At the ωB97X-D3(BJ) level, the gas-phase oxidative addition Ir(MeCp) + HBr → IrH(MeCp)Br shows a Hirshfeld stockholder charge of the first reactant's iridium atom of 0.03 e, an internuclear distance of the reacting Br–H bond in the second reactant of 1.42 angstrom, a Mayer bond order of the reacting Br-H bond in the second reactant of 0.99 and a Hirshfeld charge of the bromine atom in the second reactant of -0.10 e. According to ωB97X-D3(BJ), the gas-phase oxidative addition Ir(hfac)(CO) + N2H4 → Ir(hfac)(NH2)2(CO) (hfac: hexafluoroacetylacetonate) has a Hirshfeld stockholder charge of the first reactant's iridium atom of 0.16 e, a nitrogen-nitrogen internuclear separation in the reacting bond of the second reactant of 1.42 angstrom, a bond order (Mayer) of the second reactant's N-N bond involved in the reaction of 1.08 and a q(N) (Hirshfeld, reacting atom of reactant 2) of -0.23 e. At the ωB97X-D3(BJ) level, the gas-phase oxidative addition IrCl3 + H2O → IrH(OH)Cl3 shows a Hirshfeld stockholder charge of the first reactant's iridium atom of 0.28 e, an internuclear distance of the reacting O–H bond in the second reactant of 0.96 angstrom, a Mayer bond order of the reacting O-H bond in the second reactant of 1.00 and a Hirshfeld charge of the oxygen atom in the second reactant of -0.33 e.